HfO2/SiO2 dielectric stack on the (001) surface of Si0.5Ge0.5 constrained in plane to the Si lattice constant, O atom (bonded to 1 Si at 1.56 Å and 1 Hf at 2.01 Å with an angle of 126°; 0.1 Å into the amorphous HfO2 from the SiO2/HfO2 interface nearest the channel's upper face) in a stack | PBEsol ΔSCF on HSE06 geometries (remark: atoms' shifts narrowly missed their lab check; one small model of the interface; the alloy is an ordered stand-in; a final state kept from drawing electrons into an empty level; includes this model's interface dipole) | O 1s photoelectron peak shift in binding energy, zeroed at the mean line within the amorphous SiO2 film on the channel's upper side: -1.57 eV | initial-state component of the O 1s binding-energy shift, referenced to the average peak position inside the a-SiO2 on the channel's top surface: -1.10 eV | total minus initial-state O 1s core-level shift, both relative to the mean line inside the amorphous SiO2 on the channel's upper face: -0.47 eV
SiO2 on Si(001) (model 4), O atom (bonded to 2 Si at 1.61 to 1.62 Å with an angle of 138°; 2.0 Å from the defect's centre; 3.5 Å into the amorphous SiO2 from the interface) at a Si dangling bond (backed by three O) with added F (charge 0; 2.6 Å into the amorphous SiO2 from the interface) in a stack | r2SCAN ΔSCF on HSE06 geometries (remark: atoms' shifts narrowly missed their lab check; one small model of the interface) | O 1s core-level shift relative to the same atom in the defect-free structure: 0.31 eV
clean (110)-oriented GaAs surface, O atom (bonded to C and Al, and to Ga of the surface) of intact adsorbed AlMe2(OiPr), adsorbed at an areal density of 0.74/nm² | HSE06 ΔSCF on r2SCAN+rVV10 geometries (remark: not checked against measurements) | O 1s binding energy shift relative to O bonded to C and Al in gas-phase AlMe2(OiPr): -0.19 eV
amorphous In-Zn mixed oxide with a molar In-to-Zn ratio of 1:3, O atom (neighbours Zn at 1.91 Å (which has 4 O), Zn at 1.93 Å (4 O), In at 2.15 Å (4 O); 3.33 Å from the defect) at an O vacancy holding one H (charge -1; as H on metal; the missing O was bonded to 3 In and 1 Zn; nearest metals In at 1.6 Å, In at 2.0 Å, Zn at 2.3 Å, In at 2.7 Å and In at 3.6 Å) | HSE06 ΔSCF on r2SCAN geometries (remark: not checked against measurements; a learned potential made the glass; it may ionize in a larger cell; metals trap two of the electrons, and in HSE06 such forms are almost never as stable as charge +1; without the cell's charged background, about 0.2 eV higher per unit of positive charge) | O 1s XPS binding energy shift vs. the mean over O atoms in the defect-free film: -1.48 eV
amorphous Ga-Zn oxide (Ga:Zn = 2:1), O atom (neighbours Ga at 1.88 Å (which has 4 O), Zn at 2.01 Å (4 O), Zn at 2.03 Å (4 O), Zn at 2.03 Å (4 O)), defect-free, quenched sample 4 | HSE06 ΔSCF on r2SCAN geometries (remark: not checked against measurements; a learned potential made the glass) | O 1s XPS binding energy shift vs. the mean over O atoms in the defect-free film: 0.26 eV
amorphous Ga-Zn mixed oxide with a molar Ga-to-Zn ratio of 5:1, O atom (neighbours Ga at 1.83 Å (which has 4 O), Ga at 1.87 Å (4 O), Ga at 1.89 Å (5 O)), quenched structure 8, no defects | r2SCAN ΔSCF (remark: not checked against measurements; a learned potential made the glass) | O 1s XPS binding energy shift vs. the mean over O atoms in the defect-free film: 0.53 eV
HfO2/SiO2 dielectric stack on the (001) surface of Si0.75Ge0.25 constrained in plane to the Si lattice constant, added O atom (bonded to 1 H at 0.96 Å and 1 Si at 1.63 Å with an angle of 117°; 0.9 Å into the amorphous SiO2 from the Si0.75Ge0.25/SiO2 interface at the channel's lower face) at a Si dangling bond (backed by two Ge and one O) with added OH (charge 0; 0.4 Å into the amorphous SiO2 from the Si0.75Ge0.25/SiO2 interface at the channel's lower face) in a stack | PBEsol ΔSCF on HSE06 geometries (remark: atoms' shifts narrowly missed their lab check; one small model of the interface; the alloy is an ordered stand-in) | ΔEB(O 1s) relative to the average inside the defect-free amorphous SiO2 on the upper channel surface: -0.49 eV | initial-state term of the O 1s binding-energy shift relative to the average line in the amorphous SiO2 on the channel's top face without the defect: -0.13 eV | relaxation (final-state) component of the O 1s BE shift with respect to the mean line in the undefected amorphous SiO2 on the channel's upper face: -0.36 eV
a-SiO2/a-InGaZnO4 stack, O atom (bonded to 1 Si at 1.65 Å and 2 In at 2.15 to 2.18 Å; 3.9 Å from the defect's centre; 1.5 Å into the amorphous SiO2 from the interface) at an O vacancy with added H (charge +3; 1.8 Å into the amorphous InGaZnO4 from the interface) in a stack | HSE06 ΔSCF (remark: atoms' shifts narrowly missed their lab check; one small model of the interface; includes a wider rearrangement of the stack; atoms move off their sites; the passivant doesn't stay bonded at the defect; a lower structure may be missing; includes this model's interface dipole) | O 1s CLS vs. mean BE inside defect-free a-InGaZnO4: 2.31 eV
a-HfO2/a-InGaZnO4 stack, O atom (bonded to 3 Hf at 2.03 to 2.07 Å; 2.4 Å from the defect's centre; 1.9 Å into the amorphous HfO2 from the interface) at an O vacancy (charge 0; 1.8 Å into the amorphous HfO2 from the interface) in a stack | r2SCAN ΔSCF on HSE06 geometries (remark: atoms' shifts narrowly missed their lab check; one small model of the interface; this charge may be bound only by the small cell) | O 1s core-level shift relative to the same atom in the defect-free structure: 0.17 eV
α-cristobalite SiO2 (101) with silanol number αOH = 4.9 nm⁻² (single silanols), O atom (in C3H9O5Si; bonded to 2 O) of the adsorbed product of the step O-SiMe(OMe)2* + O3 → O-Si(OMe)2(OOOMe)* (earlier: SiMe(OMe)3 binds at O-H and loses OMe as MeOH), adsorbed at an areal density of 0.61/nm² | PBEsol ΔSCF on r2SCAN+rVV10 geometries (remark: not checked against measurements; the product may have lower forms; less sure, as electrons probably drifted into a level that the hole pulls down) | core-level O 1s binding-energy shift relative to O bonded to 2 O in gaseous O3: -6.55 eV
amorphous multicomponent oxide with In, Ga and Zn cations in a mole ratio of 10:1:1, O atom (of a hydroxyl; neighbours In at 2.14 Å (which has 5 O), In at 2.17 Å (6 O); H at 0.966 Å; 0.97 Å from the defect) at interstitial H (charge +1; as a hydroxyl; nearest metals In at 2.8 Å, Zn at 2.8 Å, In at 2.9 Å, Ga at 3.4 Å and In at 3.7 Å) | HSE06 ΔSCF on r2SCAN geometries (remark: a learned potential made the glass; includes a lasting rearrangement of the glass; without the cell's charged background, about 0.2 eV higher per unit of positive charge) | O 1s XPS binding energy shift vs. the mean over O atoms in the defect-free film: 1.38 eV
amorphous multicomponent oxide with In, Ga and Zn cations in a mole ratio of 3:2:1, O atom (neighbours Ga at 1.89 Å (which has 5 O), In at 2.06 Å (5 O), In at 2.20 Å (5 O); 2.24 Å from the defect) at an O vacancy holding one H (charge -1; as H on metal; the missing O was bonded to 2 In and 1 Ga; nearest metals Ga at 1.9 Å, In at 2.3 Å, In at 2.3 Å, In at 3.3 Å and In at 3.5 Å) | r2SCAN ΔSCF (remark: not checked against measurements; a learned potential made the glass; it may ionize in a larger cell; metals trap two of the electrons, and in HSE06 such forms are almost never as stable as charge +1; without the cell's charged background, about 0.2 eV higher per unit of positive charge) | O 1s XPS binding energy shift vs. the mean over O atoms in the defect-free film: -0.44 eV
clean (100)-oriented MgO surface, O atom (bonded to C; O-C 1.15 Å) of intact adsorbed Mo(CO)6, adsorbed at an areal density of 0.71/nm² | HSE06 ΔSCF on r2SCAN+rVV10 geometries (remark: not checked against measurements; a bond of the surface opens) | core-level O 1s binding-energy shift relative to O bonded to C in gaseous hexacarbonylmolybdenum: -2.50 eV
amorphous In-Ga-Zn oxide (In:Ga:Zn = 5:1:6), O atom (neighbours Zn at 1.86 Å (which has 3 O), In at 2.07 Å (4 O), In at 2.11 Å (5 O); 2.5 Å from the defect) at an O vacancy holding one H (charge +1; as H on metal; the missing O was bonded to 3 In and 1 Ga; nearest metals Ga at 1.7 Å, In at 2.4 Å, In at 2.4 Å, In at 2.8 Å and Zn at 3.5 Å) | LAK ΔSCF on r2SCAN geometries (remark: not checked against measurements; a learned potential made the glass; without the cell's charged background, about 0.2 eV higher per unit of positive charge) | O 1s XPS binding energy shift vs. the mean over O atoms in the defect-free film: 0.11 eV
a-ZrO2/a-Al2O3 stack, O atom (bonded to 3 Al at 1.80 to 1.95 Å and 1 Zr at 2.49 Å; 2.2 Å from the defect's centre; 1.8 Å into the amorphous Al2O3 from the interface) at an O vacancy (charge 0; 3.0 Å into the amorphous Al2O3 from the interface) in a stack | PBEsol ΔSCF on HSE06 geometries (remark: atoms' shifts narrowly missed their lab check; one small model of the interface) | O 1s core-level shift relative to the same atom in the defect-free structure: 0.04 eV | O 1s core-level shift in the initial-state approximation, with respect to the same atom in the absence of the defect: 0.33 eV | final-state (screening) contribution to the O 1s binding energy shift relative to the same atom in the defect-free structure: -0.29 eV
amorphous In-Ga oxide (In:Ga = 1:2), O atom (neighbours Ga at 1.88 Å (which has 4 O), Ga at 1.94 Å (4 O), In at 2.23 Å (6 O), In at 2.31 Å (6 O)), defect-free, quenched sample 3 | HSE06 ΔSCF on r2SCAN geometries (remark: not checked against measurements; a learned potential made the glass) | O 1s XPS binding energy shift vs. the mean over O atoms in the defect-free film: 0.74 eV
(100)-oriented Si0.5Ge0.5 in the 2×1 dimer reconstruction with one chemisorbed H at every dimer atom, O atom (in CH3O; bonded to C, and to Si of the surface) of reacted HCHO (turned into CH3O (with H from the slab, on Si)), adsorbed at an areal density of 0.82/nm² | r2SCAN ΔSCF on r2SCAN+rVV10 geometries (remark: not checked against measurements; one random arrangement of the alloy; other products may be lower) | O 1s binding energy minus that of O bonded to C in gaseous HCHO: -3.03 eV | initial-state contribution to the oxygen 1s chemical shift from oxygen bonded to carbon in HCHO vapour: -0.13 eV | core-hole screening part of the O 1s CLS relative to O bonded to C in an isolated HCHO molecule: -2.90 eV
monoclinic hafnia (space group P21/c, #14), (Ti_Hf + Li_i) complex, charge +1, atom: O with 1 Ti at 1.95 Å, 1 Li at 2.10 Å and 2 Hf at 2.15 to 2.21 Å, 2.0 Å from the defect | HSE06 ΔSCF on r2SCAN geometries (remark: such values missed their lab check) | O 1s XPS chemical shift vs. the equivalent site in the defect-free crystal: 0.33 eV | O 1s core-level binding energy shift relative to the average over O sites in the perfect crystal: 0.07 eV
amorphous multicomponent oxide with In, Ga and Zn cations in a mole ratio of 1:2:1, O atom (neighbours Ga at 1.84 Å (which has 4 O), Zn at 2.00 Å (4 O), In at 2.07 Å (6 O)), quenched structure 6, no defects | HSE06 ΔSCF on r2SCAN geometries (remark: not checked against measurements; a learned potential made the glass) | O 1s XPS binding energy shift vs. the mean over O atoms in the defect-free film: -0.21 eV
amorphous In-Ga-Zn oxide (In:Ga:Zn = 5:1:3), O atom (neighbours Zn at 1.91 Å (which has 4 O), In at 2.00 Å (4 O), In at 2.02 Å (5 O)), defect-free, quenched sample 5 | HSE06 ΔSCF on r2SCAN geometries (remark: not checked against measurements; a learned potential made the glass) | O 1s XPS binding energy shift vs. the mean over O atoms in the defect-free film: -0.26 eV
amorphous In-Ga-Zn oxide (In:Ga:Zn = 1:3:6), O atom (neighbours Ga at 1.80 Å (which has 4 O), Zn at 1.92 Å (4 O), Zn at 1.94 Å (2 O); 3.05 Å from the defect) at an O vacancy holding one H (charge -1; as H on metal; the missing O was bonded to 1 Ga and 3 Zn; nearest metals Zn at 1.5 Å, Ga at 1.7 Å, Zn at 2.0 Å, Zn at 2.3 Å and Ga at 3.5 Å) | LAK ΔSCF on r2SCAN geometries (remark: not checked against measurements; a learned potential made the glass; metals trap two of the electrons, and in HSE06 such forms are almost never as stable as charge +1; without the cell's charged background, about 0.2 eV higher per unit of positive charge) | O 1s XPS binding energy shift vs. the mean over O atoms in the defect-free film: -0.49 eV
amorphous In-Zn mixed oxide with a molar In-to-Zn ratio of 1:2, O atom (neighbours Zn at 1.97 Å (which has 4 O), Zn at 1.98 Å (4 O), Zn at 1.99 Å (5 O), In at 2.20 Å (5 O); 2.56 Å from the defect) at interstitial H (charge -1; as H on metal; nearest metals Zn at 1.8 Å, In at 1.9 Å, In at 2.3 Å, Zn at 2.8 Å and Zn at 3.2 Å) | r2SCAN ΔSCF (remark: not checked against measurements; a learned potential made the glass; usually not the lowest form at this charge; includes a lasting rearrangement of the glass; without the cell's charged background, about 0.2 eV higher per unit of positive charge) | O 1s XPS binding energy shift vs. the mean over O atoms in the defect-free film: 0.03 eV
Si4O5N2/Si(001), added O atom (bonded to 2 Si at 1.64 Å with an angle of 122°; 3.6 Å into the amorphous Si4O5N2 from the interface) at an N dangling bond (backed by two Si) with O in place of the N (charge 0; 3.6 Å into the amorphous Si4O5N2 from the interface) in a stack | PBEsol ΔSCF on HSE06 geometries (remark: atoms' shifts narrowly missed their lab check; one small model of the interface) | O 1s CLS vs. mean BE inside defect-free a-Si4O5N2: -0.32 eV | initial-state contribution to the O 1s core-level shift relative to the mean line position inside defect-free amorphous Si4O5N2: -0.17 eV | ΔBE(O 1s), final-state component, w.r.t. avg. BE inside defect-free a-Si4O5N2: -0.15 eV
a-HfO2/a-InGa3Zn2O8 stack, O atom (bonded to 2 Ga at 1.81 to 1.88 Å and 1 Zn at 1.93 Å; 3.2 Å from the defect's centre; 5.6 Å into the amorphous InGa3Zn2O8 from the other interface) at an O vacancy with added N (charge -1; 6.2 Å into the amorphous InGa3Zn2O8 from the interface) in a stack | r2SCAN ΔSCF on HSE06 geometries (remark: atoms' shifts narrowly missed their lab check; one small model of the interface; includes a wider rearrangement of the stack) | O 1s CLS vs. mean BE inside defect-free a-InGa3Zn2O8: -0.37 eV
amorphous SiO2 with a monoclinic HfO2(001) overlayer, O atom (bonded to 2 Si at 1.60 to 1.64 Å with an angle of 133°; 5.9 Å from the defect's centre; 2.5 Å into the amorphous SiO2 from the interface) at an O vacancy (charge 0; 3.4 Å into the amorphous SiO2 from the interface) in a stack | HSE06 ΔSCF (remark: atoms' shifts narrowly missed their lab check; one small model of the interface) | O 1s core-level shift relative to the same atom in the defect-free structure: 0.00 eV
amorphous Al2O3 on amorphous InGaZnO4, O atom (bonded to 1 Al at 1.76 Å, 1 Ga at 1.81 Å and 1 Zn at 2.04 Å; 4.7 Å from the defect's centre; 0.1 Å into the amorphous InGaZnO4 from the interface) at an O vacancy (charge 0; 0.2 Å into the amorphous InGaZnO4 from the interface) in a stack | HSE06 ΔSCF (remark: atoms' shifts narrowly missed their lab check; one small model of the interface) | O 1s core-level shift relative to the same atom in the defect-free structure: -0.06 eV
a-Al2O3/a-In3GaZn2O8 stack, O atom (bonded to 1 Zn at 1.88 Å, 1 Ga at 1.92 Å and 1 In at 2.05 Å; 1.7 Å from the defect's centre; 5.9 Å into the amorphous In3GaZn2O8 from the interface) at an O vacancy (charge +2; 6.8 Å into the amorphous In3GaZn2O8 from the interface) in a stack | r2SCAN ΔSCF on HSE06 geometries (remark: atoms' shifts narrowly missed their lab check; one small model of the interface; includes a wider rearrangement of the stack; an unsure alignment) | O 1s core-level shift relative to the same atom in the defect-free structure: -0.27 eV
amorphous In-Zn mixed oxide with a molar In-to-Zn ratio of 2:1, O atom (neighbours Zn at 1.95 Å (which has 4 O), In at 2.10 Å (5 O), In at 2.16 Å (6 O), In at 2.28 Å (6 O)), quenched structure 3, no defects | HSE06 ΔSCF on r2SCAN geometries (remark: not checked against measurements; a learned potential made the glass) | O 1s XPS binding energy shift vs. the mean over O atoms in the defect-free film: 0.33 eV
amorphous multicomponent oxide with In, Ga and Zn cations in a mole ratio of 2:3:1, O atom (neighbours Ga at 1.88 Å (which has 4 O), Zn at 2.09 Å (4 O), In at 2.21 Å (5 O), Ga at 2.23 Å (5 O); 2.1 Å from the defect) at an O vacancy (charge +2; the missing O was bonded to 1 In and 2 Ga; nearest metals In at 2.0 Å, Ga at 2.3 Å, Ga at 2.5 Å, Ga at 3.5 Å and Ga at 3.7 Å) | HSE06 ΔSCF on r2SCAN geometries (remark: not checked against measurements; a learned potential made the glass; includes a lasting rearrangement of the glass; without the cell's charged background, about 0.2 eV higher per unit of positive charge) | O 1s XPS binding energy shift vs. the mean over O atoms in the defect-free film: 1.26 eV
amorphous multicomponent oxide with In, Ga and Zn cations in a mole ratio of 1:4:1, O atom (neighbours Ga at 1.82 Å (which has 4 O), Ga at 1.87 Å (5 O), Zn at 1.94 Å (4 O)), quenched structure 6, no defects | r2SCAN ΔSCF (remark: not checked against measurements; a learned potential made the glass) | O 1s XPS binding energy shift vs. the mean over O atoms in the defect-free film: -0.25 eV
a-HfO2/ML-WSe2, O atom (bonded to 4 Hf at 2.07 to 2.44 Å; 5.1 Å from the defect's centre; 3.0 Å into the amorphous HfO2 from the interface) at an O vacancy (charge 0; 6.4 Å into the amorphous HfO2 from the interface) in a stack | PBEsol ΔSCF on HSE06+D3(BJ) geometries (remark: atoms' shifts narrowly missed their lab check; one small model of the interface) | O 1s CLS vs. mean BE inside defect-free a-HfO2: -0.18 eV | initial-state contribution to the O 1s core-level shift relative to the mean line position inside defect-free amorphous HfO2: -0.15 eV | ΔBE(O 1s), final-state component, w.r.t. avg. BE inside defect-free a-HfO2: -0.03 eV
amorphous In-Zn mixed oxide with a molar In-to-Zn ratio of 1:1, O atom (neighbours Zn at 1.90 Å (which has 4 O), Zn at 1.97 Å (4 O), Zn at 2.01 Å (4 O), In at 2.07 Å (5 O); 2.3 Å from the defect) at an O vacancy (charge +2; the missing O was bonded to 2 In and 2 Zn; nearest metals In at 2.2 Å, Zn at 2.3 Å, Zn at 2.5 Å, In at 2.7 Å and Zn at 2.9 Å) | HSE06 ΔSCF on r2SCAN geometries (remark: not checked against measurements; a learned potential made the glass; includes a lasting rearrangement of the glass; without the cell's charged background, about 0.2 eV higher per unit of positive charge) | O 1s XPS binding energy shift vs. the mean over O atoms in the defect-free film: 0.41 eV